DFT results

Calculations on an O atom (bonded to 2 In and 1 Ga; 3.58 Å from the defect) at an O vacancy with one H 4.1 Å away (charge -1; as H on metal; the missing O was bonded to 2 Ga and 1 Zn; the metals nearest to the vacant site are In at 2.0 Å, In at 2.1 Å, In at 2.4 Å, Ga at 2.8 Å and Ga at 3.5 Å) in amorphous InGaZnO4 with HSE06 on r2SCAN geometries (remark: such values missed their lab check; a learned potential made the glass; it may ionize in a larger cell; metals trap two of the electrons, and in HSE06 such forms are almost never as stable as charge +1) yield a ¹⁷O quadrupole coupling C_Q (eQV_zz/h) of 4.50 MHz.